We ran rev-vdW-DF2 on BHF2 on Mo(111) and found that its minimum adsorbate–surface F–Mo distance is 2.34 Å, its minimum adsorbate–surface B–Mo distance is 2.29 Å, its minimum adsorbate–surface H–Mo distance is 2.02 Å, its intramolecular F–B bond length of the adsorbed species is 1.46 Å and its intramolecular B–H bond length of the adsorbed species is 1.30 Å. When F adatom on clean β-Mo2N(001) (coverage of 0.69 × 10¹⁴ cm⁻²) is calculated with r2SCAN+rVV10 (remark: the surface is metastable, as it has a lower form; a bond of the surface opens), the shortest F-Mo bond length between adsorbate and surface is 1.92 Å. We ran rev-vdW-DF2 on atomic F adsorbed on Mo/Si-terminated tetragonal MoSi2(110) and found that its minimum adsorbate–surface F–Mo distance is 1.93 Å.